Crystal; Space group; Theory; Remark; Net magnetic moment [μB/atom]
CsInTe2; No. 140; r2SCAN; -; 0.0
Nd4Ni5Ga3; No. 6; PBE; 4f moments left out; 0.0
Zr2AsPSe2; No. 115; r2SCAN; -; 0.0
NiIrB; Fdd2; r2SCAN; the magnetic order is undecided; 0.1
Ra2ScUO6; Fm-3m; r2SCAN; -; 0.0
Cs2CdTe4; No. 122; r2SCAN+rVV10; -; 0.0
Y2Mg5Ga2; No. 38; r2SCAN; -; 0.0
K2SnAs2S6; No. 147; r2SCAN+rVV10; -; 0.0
TlPd2MoF6; No. 225; r2SCAN+U; -; 0.5
Ir2TeI4; No. 2; r2SCAN+D3; -; 0.0
MoI3 (molybdenum triiodide); No. 148; r2SCAN+rVV10; -; 0.0
Pd2HgGe; No. 63; r2SCAN; -; 0.0
Ba2VSb2; No. 72; r2SCAN+rVV10; -; 0.6
NbVSe4; No. 10; r2SCAN; -; 0.0
Mg2Ni3Sn; P63/mmc; r2SCAN; -; 0.0
FeNiPt2; No. 123; r2SCAN; -; 1.3